Calculated properties

gas-phase reaction MoOCl4 + Si(OOH)(OSiH3)3 → MoO(OOSi(OSiH3)3)Cl3 + HCl, second reactant: a molecular model of a hydroperoxide; surface modeled: silica | r2SCAN-D4//ωB97X-D3(BJ) (remark: not checked against measurements; the new group bends back onto the metal, which a surface may not allow) | reaction enthalpy at 298 K: -34.7 kJ/mol
EI fragmentation TaF(OH) + e⁻ → [OH]⁺ + TaF + 2e⁻ (gas phase) | PBE0-D3(BJ)//ωB97X-D3(BJ) (remark: not checked against measurements; a ground state's spin is unsure) | thermochemical threshold energy at 0 K: 18.55 eV
one Mo atom on free-standing monolayer 1H-NbS2 with one S vacancy in the upper face | r2SCAN+rVV10 on rev-vdW-DF2 geometries (remark: not checked against measurements; noisy, as this method makes the sheet falsely magnetic) | barrier to pass through the sheet from its deepest site: 2.10 eV
surface reaction AlH(CH3)2_ads → AlH(CH3)_ads + CH3_ads at the Al/Sc-terminated (111) surface of Al3Sc | harmonic transition-state theory on optB88-vdW//rev-vdW-DF2 (remark: the same calculation in rev-vdW-DF2 missed its lab check on barriers) | log10 of the forward rate constant in s⁻¹ (200 °C): 8.0 | log10 of the forward rate constant in s⁻¹ (300 °C): 8.8 | log10 of the forward rate constant in s⁻¹ (400 °C): 9.4 | log10 of the backward rate constant in s⁻¹ (300 °C, per site at unit coverages): 7.5 | log10 of the reaction probability per collision from the gas (300 °C): 0.0
a single N adatom on bare GaN(10-10) | r2SCAN+rVV10 (remark: not checked against measurements; the adatom is metastable, as it's lower once it enters or rearranges the surface) | adsorption energy from the free atom (negative if bound): -2.281 eV
bare W(110), reaction MoCl5 → MoCl4* + Cl* at a full inhibitor layer of hexanethiol (bound by HexSH → C6H13S* + ½ H2; 6.1 per nm²), 1.48 nm² cell, gas at 10 Pa | transition-state theory on r2SCAN+rVV10 (remark: not checked against measurements; each molecule is taken to wait as the bound ion; from a constrained structure, not a true saddle; the adsorbed precursor is ionized, so this holds only at about one per cell; the final products' energy is unknown; the inhibitors move aside, over an unknown barrier; the top may be a constrained point on the way into the layer; with estimated vibrations) | log10 of the net rate per site in s⁻¹, ignoring competing reactions (250 °C): -22.6 | log10 of the net rate per site in s⁻¹, ignoring competing reactions (400 °C): -17.7 | log10 of the net rate per site in s⁻¹, ignoring competing reactions (550 °C): -14.6
cubic iridium (Ir) (space group No. 225), free-standing [110] nanowire (d = 0.45 nm), longitudinal transport at 300 K, 3 atoms per period | r²SCAN (remark: not checked against measurements; the relaxation wasn't fully converged; magnetic here, unlike the bulk, perhaps spuriously; functionals differ widely on its moments; very sensitive to the Fermi level; a lower magnetic state may have been missed) | ballistic conductance (Fermi level shifted by -0.2 eV): 4.17 G₀ | ballistic conductance (Fermi level shifted by -0.1 eV): 3.77 G₀ | ballistic conductance (Fermi level shifted by +0.1 eV): 1.65 G₀ | ballistic conductance (Fermi level shifted by +0.2 eV): 2.62 G₀
amorphous HfO2 with 6.7 OH/nm², methoxo(methyl)bis(methylcyclopentadienyl)hafnium adsorbed on a full inhibitor layer of acetic acid (bound by AcOH + OH* → C2H3O2* + H2O; 6.7 per nm²), less one molecule per cell,, 1.19 nm² of surface per supercell | transition-state theory on HSE06-D3(BJ)//r2SCAN+rVV10 (remark: not checked against measurements; one patch of a glass that a learned potential made; with estimated vibrations) | Arrhenius activation energy of molecular desorption (250 °C): 0.73 eV | log10 of the rate constant of molecular desorption in s⁻¹ (150 °C): 10.1 | log10 of the rate constant of molecular desorption in s⁻¹ (250 °C): 11.8 | log10 of the rate constant of molecular desorption in s⁻¹ (350 °C): 12.9
gas-phase reaction MoOF4 + cyclo[NHSiH2NHSiH2] → MoO(NHSiH2NHSiH2F)F3, second reactant: a molecular model of a silazane ring of two Si; surface modeled: silicon nitride | PBE0-D3(BJ)//ωB97X-D3(BJ) (remark: not checked against measurements; the new group bends back onto the metal, which a surface may not allow; a structure keeps a stray imaginary mode) | reaction enthalpy at 298 K: -163.5 kJ/mol
(Zn, V)-codoped AlN in the rocksalt structure (33.3% and 16.7% of cation sites, respectively), unstressed, disorder represented by a single Al24Zn16V8N48 quasirandom cell | PBEsol (remark: the same calculation in r2SCAN+rVV10 missed its lab check) | energy relative to the wurtzite phase: 268.6 meV per formula unit
Ru at the Σ9 (114)[1-10] symmetric tilt grain boundary in bcc Mo, substituting on the most open Mo site, one solute atom per 0.84 nm² | r²SCAN (remark: this method missed its lab check) | segregation energy from a substitutional site in bulk Mo (negative if bound): -0.30 eV
restructured hydroxylated hexagonal La2O3(0001) carrying OH, following ligand exchange of 10.0 OH nm⁻² for Br, periodic surface cell, 1.20 nm² in area | r2SCAN+rVV10 (remark: a rebuilt layer, which a real surface needn't reach) | mean Bader charge before the modification (lifted surface La bonded to 5 Br of the added atoms): 2.15 e | mean Bader charge after the modification (lifted surface La bonded to 5 Br of the added atoms): 2.06 e | mean length of the intact back bonds to O before the modification (lifted surface La bonded to 5 Br of the added atoms): 2.479 Å | mean length of the intact back bonds to O after the modification (lifted surface La bonded to 5 Br of the added atoms): 2.286 Å
InGaZnO4 with an amorphous structure, In atom (bonded to 5 O; to 4 O without the defect; 3.03 Å from the defect) at an O vacancy holding two H (charge +2; as one H on metal and a hydroxyl; the missing O was bonded to 2 In and 1 Ga; nearest metals Ga at 1.8 Å, In at 2.1 Å, In at 3.0 Å, Ga at 3.7 Å and Ga at 3.7 Å) | HSE06 on r2SCAN geometries (remark: such values missed their lab check, which had only other elements; a learned potential made the glass) | quadrupole coupling C_Q of ¹¹⁵In: 287 MHz
(001) twin boundary in m-ZrO2 | r²SCAN (remark: may depend on the cell's size) | shortest O-O distance: 2.52 Å | shortest O-Zr distance: 2.02 Å | shortest Zr-Zr distance: 3.34 Å
amorphous SiO2 with 4.1 OH/nm², reaction O-H* + (O)2Sn(NMe2)2* → (O)3Sn(NMe2)* + HNMe2 (later ligand exchange; following O-H* + Sn(NMe2)4 → O-Sn(NMe2)3* + HNMe2 and then O-H* + O-Sn(NMe2)3* → (O)2Sn(NMe2)2* + HNMe2; the grafted Sn is bonded to two O of the surface), slab model with a 1.45 nm² lateral cell | r2SCAN+rVV10 (remark: may be largely strain; one patch of a glass that a learned potential made) | length of the new Sn-O bond in the product: 1.99 Å
cubic zinc monoselenide (ZnSe) (space group No. 216), glide on (111) with slip vector 1/2[1-10], on the shuffle plane, hole density nh = 2×10²⁰ /cm³ (free carriers) | PBEsol on r2SCAN geometries (remark: not checked against measurements) | unstable stacking fault energy (also relaxed sideways): 706 mJ/m²
bare TiN (100) substrate, C atom (bonded to 3 H and O; one of 4 alike) of intact adsorbed Hf(OMe)4, θ = 0.86 nm⁻² | r2SCAN+rVV10 | bond length C-H: 1.10 Å | bond length C-O: 1.41 Å | height above the adsorbate-free surface's top heavy atom: 2.9 Å
(100) surface of β-ZrF4, reaction Zr(acac)2* + 2 F* → Zr vacancy + ZrF2(acac)2(g) at a top Zr atom (originally bonded to 6 F), periodic surface cell, 1.54 nm² in area | RPBE//r2SCAN+rVV10 (remark: not checked against measurements; crowded by its periodic images) | desorption energy of the etch product: -0.30 eV
tetragonal Ta4N3 (space group No. 139), vacancy-mediated W diffusion, ordered-alloy cell, substitutional defect at Ta as a complex with a Ta monovacancy | PBEsol on r2SCAN geometries (remark: the same calculation in r2SCAN missed its lab check; a lower path may be missing) | activation energy of diffusion at a fixed vacancy concentration: 3.98 eV
Si(100)-(2×1):H,OH with one of each on every dimer and all OH along the same edge of the row, F atom (bonded to B; one of 3 alike) of intact adsorbed BF3, θ = 0.85 nm⁻² | r2SCAN+rVV10 | bond length F-B: 1.38 Å | height above the adsorbate-free surface's top heavy atom: -0.1 Å
β-Si3N4(0001) with NH2 and NH coverages of 6.0 and 6.0 nm⁻², band of the scissor of NH2 bonded to Si (2 modes per cell) at the reacting site after the step N-H* + HfCp(NMe2)3 → N-Hf(C5H5)(NMe2)2* + HNMe2, computational cell 1.5 nm² in area | r2SCAN+rVV10 (remark: such values missed their lab check in r2SCAN+rVV10; the product may have lower forms) | harmonic wavenumber of the band's lowest mode: 1529 cm-1 | harmonic wavenumber of the band's highest mode: 1547 cm-1
the gas-phase dissociation SnF(dmamp) → SnF + dmamp, dmamp: 1-dimethylamino-2-methyl-2-propoxo | PBE0-D3(BJ)//ωB97X-D3(BJ) (remark: not checked against measurements) | bond dissociation energy at 0 K: 4.09 eV
SiCl2OCH(CH2N(CH3)2)(CH3) adsorbed on Ni/Si-terminated NiSi(010) (axes b < a < c) | optB88-vdW//rev-vdW-DF2 (remark: the same calculation in rev-vdW-DF2 missed its lab check; the surface itself rearranges) | formation energy (against CH4(g), NH3(g), H2O(g), SiH4(g), HCl(g) and H2(g)): -0.38 eV
wurtzite Al0.67Sc0.33N with Ge on 6.25% of the cation sites and compensating vacancies on 2.08% of the cation sites, stress-free, one quasi-random Al28Sc16Ge3N48 cell, single domain | r2SCAN+rVV10 (remark: not checked against measurements) | piezoelectric constant e33: 2.52 C/m² | piezoelectric constant e31: -0.57 C/m² | piezoelectric constant e15: -0.25 C/m² | piezoelectric constant e31,f of a clamped film: -2.10 C/m²